Calculated properties

At the DFT (PBEsol) level, perovskite-structured KTaO<sub>3</sub> ((111) film at +2% biaxial strain, space group Cm) (remark: not checked against measurements) shows an energy cost of straining the stress-free cell of 53.4 meV per formula unit and an average in-plane stress (tensile positive) of 6.4 GPa.